## CaPtAuGe2 (space group P4/nmm)
DFT (r2SCAN) results
hyperbolic spectral bandwidth Δ(ħω): 0.00 eV
average imaginary part of the interband relative permittivity (800–2500 nm): 29

## Mg8Au (space group I4/mmm)
DFT (r2SCAN) results
⟨V_Bader⟩(Mg): 16.6 Å^3
⟨V_Bader⟩(Au): 55.4 Å^3